| compound | symmetry | system | theory | remark | computed band gap [eV] |
|---|---|---|---|---|---|
| AlPS2Se2 | P1 | - | DD-r2SCANH | - | 2.9 |
| BiTlF6 | R-3 | - | HSEsol | - | 3.9 |
| PbGeSi | P-3m1 | (0001) in-plane biaxial strain of -1.2% | HSE06 hybrid DFT | - | 0.0 |
| Na3Cu3As2Se2S6 | P1 | using the Na3Cu3P2Se2S6 cell parameters | HLE16 | - | 1.2 |
| Hf4SnS7Se3 | P3m1 | - | rev-vdW-DF2 | - | 0.4 |
| V2GaC MAX phase | - | +1% [1-100] uniaxial strain | DFT-LDA | - | 0.0 |
| B2CS | I-42d | - | WC | - | 1.2 |
| AgCuCdSiTe4 | I-4 | - | r2SCAN meta-GGA | - | 0.6 |
| TaMnSe5 | P21/m | - | r2SCAN+rVV10 | not the ground state | 0.0 |
| AgAlSiTe2Se2 | C2 | C2 order with 33% unlike pairs | r2SCANh | - | 2.1 |
| BaGeBi2 | Cmcm | - | HSE06 hybrid DFT | - | 0.0 |
| Na6CrFeSi2C2O14 | Pm | shear strain of +0.75% between the [010] and [100] directions | HSE06 hybrid DFT | not the ground state | 3.7 |
| Zr2Ti2Fe2As3 | Imm2 | - | HSE06 hybrid DFT | - | 0.0 |
| V4Pd | Fmmm | at 8 GPa | mBEEF | - | 0.0 |
| Sr2AlNbO6 | Fm-3m | - | GLLB-SC | - | 5.6 |
| AsTe2 | R-3m | using the AsSe2 cell parameters | OFR2 | - | 0.0 |